First-principles data

Cu2HgSnTe2S2 in C2 was studied in r2SCAN+rVV10, where its per-axis rms displacement of Cu atoms from equilibrium at 298 K equals 0.138 angstrom, its per-axis rms displacement of Hg atoms from equilibrium at 298 K equals 0.151 angstrom, its per-axis rms displacement of Sn atoms from equilibrium at 298 K equals 0.107 angstrom, its per-axis rms displacement of Te atoms from equilibrium at 298 K equals 0.111 angstrom and its per-axis rms displacement of S atoms from equilibrium at 298 K equals 0.111 angstrom.

Within r2SCAN meta-GGA, B11 TiAu in P4/nmm, #129 is found to have an electric field gradient Vzz at Au of -19.9 ×10²¹ V/m² and an EFG asymmetry (Au) of 0.00.

Within r2SCAN+rVV10 with HSE06 band edges, ML PbI2 on an Ag (100) electrode (remark: this method failed a lab check: a barrier's change between two contacts, against spectra) is found to have an n-SBH of -0.383 eV.

Within r2SCAN shifted to the HSE06 gap, hexagonal MgCrN2 in P63/mmc, #194 is found to have a direct optical absorption coefficient α at λ = 589 nm of 18 per μm.

alpha′-Ga2S3 in Cc, #9 was studied in r2SCAN meta-GGA, where its polaron mass for holes equals 1.7 mₑ.

Rb2As3 in Fmmm was studied in HSE06 + SOC, where its undoped electrical conductivity over relaxation time at 600 K equals 0.00072 ×10¹⁸ per Ω m s and its undoped electrical conductivity over relaxation time at 900 K equals 0.027 ×10¹⁸ per Ω m s.

Within r2SCAN meta-GGA, tetragonal ScNiIrSi3 in I4/mmm, #139 is found to have an electric field gradient Vzz at Ir of 20.4 ×10²¹ V/m², an EFG asymmetry (Ir) of 0.00, an Ir quadrupolar coupling magnitude of 402 MHz and a highest ν_NQR(Ir) of 201 MHz.

NbP2O7 in P21 was studied in r2SCAN meta-GGA, where its root-mean-square displacement of oxygen atoms along a at 298 K equals 0.108 angstrom, its rms displacement u_rms of O along [010] at T = 298 K equals 0.106 angstrom and its rms displacement of O along c at 298 K equals 0.110 angstrom.

Within r2SCAN + SOC, tetragonal Fe4NiRh5 in P4/mmm, #123 is found to have a MCA constant of 0.27 MJ/m³, a MAE of 0.044 meV per magnetic atom, an anisotropy field Ba of 0.39 T, a κ (magnetic hardness) of 0.34 and a theoretical maximum energy product of 414 kJ/m³.

tetragonal Sr4Mg in I4/m, #87 was studied in r2SCAN meta-GGA, where its plasma energy ħω_p equals 2.43 eV, its RMS Fermi velocity equals 3.19 ×10⁵ m/s, its product of resistivity and mean free path equals 30.3 ×10⁻¹⁶ Ω m², its smallest intraband plasma frequency equals 2.31 eV, its plasma frequency along the direction where it is highest equals 2.66 eV and its ρ0λ along the best axis equals 25.8 ×10⁻¹⁶ Ω m².

monoclinic CoIrS4 in P21/c, #14 was studied in r2SCAN meta-GGA, where its electric field gradient Vzz at Ir equals -6.48 ×10²¹ V/m² and its EFG asymmetry (Ir) equals 0.46.

Within r2SCAN meta-GGA, orthorhombic IrCu4Zn in Cmmm, #65 is found to have an electric field gradient Vzz at Ir of -9.30 ×10²¹ V/m², an EFG asymmetry (Ir) of 0.21, an Ir quadrupolar coupling magnitude of 184 MHz and a highest ν_NQR(Ir) of 92.5 MHz.

zinc-blende AlP was studied in r2SCAN meta-GGA (remark: signs depend on the cell's orientation), where its purely electronic Pockels coefficient r41 equals -1.27 pm/V.

Within HSE06 hybrid DFT, a N substitutional on O (N_{O}) in rock-salt CdO is found to have a (1+/0) CTL above the VBM of 0.63 eV and a (1+/0) CTL below the CBM of 0.27 eV.

Within r2SCAN meta-GGA, epsilon-AuSn2 is found to have an electric field gradient Vzz at Au of 13.8 ×10²¹ V/m², an EFG asymmetry (Au) of 0.32, an Au quadrupolar coupling magnitude of 183 MHz and a highest ν_NQR(Au) of 93.2 MHz.

Within r2SCAN meta-GGA, recoil-free γ-ray resonance absorption by gold-197 in rhombohedral Ba2Pd6AuBi in R-3, #148 is found to have an Au quadrupole splitting of 4.68 mm/s, an electric field gradient Vzz at Au of 44.2 ×10²¹ V/m² and an EFG asymmetry (Au) of 0.00.

Within r2SCAN with HSE06 band edges, a S substitutional on O (S_{O}) in NiAs-type BaO in P63/mmc, #194 is found to have a (2+/0) CTL above the VBM of 0.87 eV.

Recoil-free γ-ray resonance absorption by iridium-193 in monoclinic MnIrSb6 in C2/m, #12 was studied in r2SCAN+rVV10, where its Ir quadrupole splitting equals -0.46 mm/s, its electric field gradient Vzz at Ir equals -2.72 ×10²¹ V/m² and its EFG asymmetry (Ir) equals 0.77.

A Cr substitutional on Cu (Cr_{Cu}) in monoclinic Cu2Ga2SeS3 in C2, #5 was studied in DD-RSH-CAM, where its (1+/0) CTL above the VBM equals 1.52 eV and its (1+/0) CTL below the CBM equals 1.00 eV.

Y4RhIr3 in P4/mmm was studied in r2SCAN meta-GGA, where its shear elastic modulus equals 44.5 GPa, its Young modulus equals 120 GPa, its lateral contraction ratio ν equals 0.35, its ρ_calc equals 10.8 g cm⁻³, its incompressibility K equals 132 GPa and its universal anisotropy index A^U equals 0.22.

Within r2SCAN + SOC, trigonal YGaIrO6 in P-31c, #163 is found to have a mL(Ir) with the spin axis along [0.41 0 1] of -0.024 Bohr magnetons, a mL(O) with the spin axis along [0.41 0 1] of 0.011 Bohr magnetons, a mL(Ir) with the spin axis along [1 0 −0.11] of -0.005 Bohr magnetons and a mL(O) with the spin axis along [1 0 −0.11] of 0.011 Bohr magnetons.

Bi (0001)/ScN (001) (rock salt structure) was studied in r2SCAN+rVV10, where its metal–substrate distance equals 3.15 angstrom.

rhombohedral RbUS2 in R-3m, #166 was studied in r2SCAN+rVV10, where its atomization energy per atom equals 5.01 eV/atom, its density of states at the Fermi level equals 0.15 per eV per atom, its bare linear specific-heat coefficient γb equals 1.36 mJ/(mol K²) and its ρ_calc equals 5.70 g cm⁻³.

A vacancy of Al next to interstitial H in rhombohedral LaAlO3 in R-3c was studied in HSE06 hybrid DFT (remark: the host may rearrange around v_Al–H_i(+2); a level of v_Al–H_i may be missing; shallow levels aren't counted), where its most positive stable charge state equals 2 e.

A H interstitial (H_{i}) in tetragonal InAlSb2 in I-42d, #122 was studied in DD-RSH-CAM, where its (1+/1−) CTL above the VBM equals 0.60 eV and its (1+/1−) CTL below the CBM equals 0.82 eV.

Recoil-free γ-ray resonance absorption by iridium-193 in orthorhombic Zr3CoIr2Ga2Al in Amm2, #38 was studied in r2SCAN meta-GGA, where its Ir quadrupole splitting equals 6.30 mm/s, its electric field gradient Vzz at Ir equals 40.7 ×10²¹ V/m² and its EFG asymmetry (Ir) equals 0.16.

Within r2SCAN meta-GGA, orthorhombic VIr2Al8 in Immm, #71 is found to have an electric field gradient Vzz at Ir of -18.0 ×10²¹ V/m², an EFG asymmetry (Ir) of 0.37, an Ir quadrupolar coupling magnitude of 355 MHz and a highest ν_NQR(Ir) of 181 MHz.

Within r2SCAN meta-GGA, ScNi on AlGaN2(000-1) is found to have an energy per unit interface area of -0.97 J m-2.

Within HSE06 hybrid DFT, an Ag interstitial (Ag_{i}) in glassy Ta28.57O71.43 (site-averaged) (remark: this method missed its lab check; a learned potential made the glass) is found to have a vertical trap level above the valence band edge for q = +2 → +1 of 2.25 eV and an EC − Et, vertical transition +2 → +1 of 2.63 eV.

orthorhombic Ca5Ir in Pnma, #62 was studied in r2SCAN meta-GGA, where its electric field gradient Vzz at Ir equals 5.85 ×10²¹ V/m², its EFG asymmetry (Ir) equals 0.17, its Ir quadrupolar coupling magnitude equals 115 MHz and its highest ν_NQR(Ir) equals 57.9 MHz.

Within r2SCAN meta-GGA, the 193Ir Mössbauer spectrum of Ti2IrPd5 in Pbam is found to have an Ir quadrupole splitting of -1.78 mm/s, an electric field gradient Vzz at Ir of -11.4 ×10²¹ V/m² and an EFG asymmetry (Ir) of 0.24.

Within r2SCAN with HSE06 band edges, Ta on W's site in WO3 in P21/c (in the growth that favours it most) is found to have a defect formation energy at the valence band maximum (q = +2) of -0.35 eV and a defect formation energy at the valence band maximum (q = -1) of 2.67 eV.